Calculations on a neutral Ti vacancy in MgTi2Pd4Zn (space group R-3m) (32-atom cell) with HISS yield a density of states within about 0.4 eV of the Fermi energy of 0.574 states/eV per atom.